| formula | case | functional | new O–Mg bond length in the product [Å] |
|---|---|---|---|
| MgCl₂ surface with (101̄4) orientation | ligand transfer Cl* + Htfac → tfac* + HCl (tfac = trifluoroacetylacetonate), which hands tfac to a top Mg atom (originally bonded to 5 Cl), 1.56 nm² slab cell | r2SCAN+rVV10 | 2.17 |